DFT results

[r²SCAN+U] Tl2NpF6 (thallium neptunium fluoride) [P4_2/mnm]: field gradient Vzz (Tl) = 6.24 ×10²¹ V/m², field gradient's asymmetry (Tl) = 0.93
[DFT-r2SCAN] Co4Al5Si (cobalt aluminum silicide) [C2/m]: field gradient Vzz (Si) = 4.82 ×10²¹ V/m², field gradient's asymmetry (Si) = 0.42
[r²SCAN+rVV10] K2NaIn3I6 (potassium sodium indium iodide) [C2/m]: field gradient Vzz (K) = 0.31 ×10²¹ V/m², field gradient's asymmetry (K) = 0.45, quadrupole coupling size (K) = 0.456 MHz, highest NQR line (K) = 0.235 MHz, field gradient Vzz (Na) = -0.51 ×10²¹ V/m², field gradient's asymmetry (Na) = 0.15
[DFT-r2SCAN] Ti-Co-Cu compound TiCoCu [Cmcm]: field gradient Vzz (Ti) = 1.56 ×10²¹ V/m², field gradient's asymmetry (Ti) = 0.98, quadrupole coupling size (Ti) = 9.32 MHz, highest NQR line (Ti) = 1.79 MHz, field gradient Vzz (Co) = -3.88 ×10²¹ V/m², field gradient's asymmetry (Co) = 0.85
[DFT-r2SCAN] SrCa4Cu2N4 [P4/ncc]: field gradient Vzz (N) = -2.42 ×10²¹ V/m², field gradient's asymmetry (N) = 0.50, quadrupole coupling size (N) = 1.20 MHz, highest NQR line (N) = 1.05 MHz
[r²SCAN+U] CaFeVP4O14 [P1]: field gradient Vzz (V) = -8.65 ×10²¹ V/m², field gradient's asymmetry (V) = 0.23, quadrupole coupling size (V) = 10.9 MHz, highest NQR line (V) = 2.32 MHz
[r²SCAN+rVV10] Rb2AgInBr6 (rubidium silver indium bromide) [P2_1/c]: field gradient Vzz (Rb) = 1.59 ×10²¹ V/m², field gradient's asymmetry (Rb) = 0.44, quadrupole coupling size (Rb) = 5.14 MHz, highest NQR line (Rb) = 2.65 MHz, field gradient Vzz (Ag) = 1.13 ×10²¹ V/m², field gradient's asymmetry (Ag) = 0.91
[r²SCAN+rVV10] Ba2TeSe [R3m]: field gradient Vzz (Te) = 1.40 ×10²¹ V/m², field gradient's asymmetry (Te) = 0.00, field gradient Vzz (Se) = -0.70 ×10²¹ V/m², field gradient's asymmetry (Se) = 0.00